Computed values

| Formula | Symmetry | Functional | Result |
|---|---|---|---|
| LaZr3N5 | R3 | r²SCAN | ρ_calc 6.82 g/cm³; E_hull (compound itself excluded from the hull) 202 meV atom⁻¹; crystal binding energy relative to isolated atoms 6.60 eV/atom |
| Ge3 In2 Sb2 | No. 31 | r2SCAN+rVV10 | ρ_calc 5.54 g/cm³; E_hull (compound itself excluded from the hull) 70 meV atom⁻¹; crystal binding energy relative to isolated atoms 3.34 eV/atom; total DOS at the Fermi energy 0.01 per eV per atom |